Calculated properties

With harmonic transition-state theory on rev-vdW-DF2, we obtain for CH2CHCHO(a) → CHCHCHO(a) + H(a) on the Cu(111) facet (remark: this method missed its lab check on barriers) a log10 of the forward rate constant in s⁻¹ (200 °C) of 1.3, a log10 of the forward rate constant in s⁻¹ (300 °C) of 3.4, a log10 of the forward rate constant in s⁻¹ (400 °C) of 4.9, a log10 of the backward rate constant in s⁻¹ (300 °C, per site at unit coverages) of 7.0 and a log10 of the reaction probability per collision from the gas (300 °C) of -7.6.
With harmonic transition-state theory on r2SCAN+rVV10//rev-vdW-DF2, we obtain for the elementary step MoO2Cl2* → MoO2Cl* + Cl* on Cl-covered Mo(110) with 5.3 preadsorbed Cl atoms per nm² (supercell area of 1.12 nm²) (remark: the same calculation in rev-vdW-DF2 missed its lab check on clean surfaces' barriers; the layer rearranges into a higher form than its reference, and a lower one may exist; an adsorbed state may be short-lived; it may split as it lands; may be too fast, as any rise to the separated fragments isn't counted) a log10 of the forward rate constant in s⁻¹ (200 °C) of 10.9, a log10 of the forward rate constant in s⁻¹ (300 °C) of 11.2 and a log10 of the forward rate constant in s⁻¹ (400 °C) of 11.5.